{"formula": "I substituting for one Ir atom 4.6 Å beneath the stepped Ir(211) surface", "xc": "rev-vdW-DF2", "height of I above the clean surface's top atoms [Å]": -4.53, "displacement of I from the lattice site [Å]": 0.06, "distance from I to the nearest Ir [Å]": 2.77, "Bader charge of I [e]": 0.55, "largest displacement of a host atom [Å]": 0.11}